Computed values

CaFeSi [P4/nmm, #129] by r2SCAN → permittivity at 633 nm (ε1) 1.3, permittivity at 633 nm (ε2) 19
La2Ni3Zn2 [C2/m, #12] by r2SCAN → permittivity at 633 nm (ε1) -2.3, permittivity at 633 nm (ε2) 22
Sr2Pd4Ga3Sb [P-4m2, #115] by r2SCAN → permittivity at 633 nm (ε1) -13, permittivity at 633 nm (ε2) 12
Ti2Pd3Ag [P4/mmm] by r2SCAN → permittivity at 633 nm (ε1) -0.12, permittivity at 633 nm (ε2) 14